Computed values

Holes in AgCuAl2Te4 (space group I-4) was studied in HSE06 with spin–orbit coupling, where its Seebeck coefficient S at T = 600 K and doping concentration 1e+18 cm⁻³ equals 571 μV K⁻¹, its Seebeck coefficient S at T = 600 K and doping concentration 1e+19 cm⁻³ equals 374 μV K⁻¹, its Seebeck coefficient S at T = 600 K and doping concentration 1e+20 cm⁻³ equals 193 μV K⁻¹ and its Seebeck coefficient S at T = 600 K and doping concentration 1e+21 cm⁻³ equals 72 μV K⁻¹.
Within r²SCAN, the Ti 2p core level of gamma-AlTi (reference: titanium, in space group 194) is found to have a core-level binding energy referenced to the Fermi level of 453.27 eV, a core-level shift of -0.53 eV, an initial-state contribution to the core-level shift of -0.36 eV and a screening correction to the initial-state core-level shift of -0.17 eV.